Computed values

According to r²SCAN, Au_Co (site 3 of 3) in trigonal PdCo5Fe6 (P-3m1) (substituted fraction x = 1/15) has a substitution energy of 1.55 eV.